Simulation summary

Pu₂I₂Cl₃ (C2/m, #12) was studied in r2SCAN+rVV10, where its magnetic moment equals 1.57 μB per atom.
Within DFT-r2SCAN, U₂Ti₃Si₄ (P2₁/c, #14) is found to have an abs(m_spin) on U (SOC) of 1.76 μ_B and a net μ_spin (SOC) of 0.41 μB per formula unit.